Within r²SCAN+rVV10, EtSH adsorbed on bare TiN(111), ending in Ti (adsorbed without dissociation, 1.08/nm²) (remark: the slab's magnetism is unchecked; the slab's magnetism is probably much exaggerated; at best metastable, as a reacted form is lower in r2SCAN+rVV10) is found to have a shortest bond from adsorbate S to surface Ti of 2.43 Å, a largest change in S-H bond length on adsorption of 0.031 Å and a largest change in S-C bond length on adsorption of 0.031 Å. Within optB88-vdW, H2S adsorbed on bare C54-TiSi2(001) (coverage 0.64 per nm², intact) (remark: the thin slab distorts; the surface is metastable, as it has a lower form; at best metastable, as a reacted form is lower in r2SCAN+rVV10) is found to have a shortest bond from adsorbate S to surface Ti of 2.61 Å. Within r²SCAN+rVV10, H2S adsorbed on fluorinated anatase TiO2(001), with 4.7 terminal F per nm² (coverage 0.78 per nm², intact) (remark: the real surface's reconstruction is left out) is found to have a shortest bond from adsorbate S to surface Ti of 2.65 Å, a shortest hydrogen bond (S-H···F, from the adsorbate's H to the acceptor) of 1.98 Å and a largest change in S-H bond length on adsorption of 0.013 Å. H₂S/Ti(0001), clean surface (adsorbed without dissociation, 0.84/nm²) was studied in rev-vdW-DF2 (remark: the program warned about an electronic state; at best metastable, as a reacted form is lower in r2SCAN+rVV10), where its shortest bond from adsorbate S to surface Ti equals 2.48 Å. Within r²SCAN+rVV10, H₂S on clean tetragonal SrTiO₃(001) with an outermost TiO₂ layer (adsorbed without dissociation, 0.83/nm²) (remark: the real surface's reconstruction is left out) is found to have a shortest bond from adsorbate S to surface Ti of 2.69 Å and a largest change in S-H bond length on adsorption of 0.004 Å.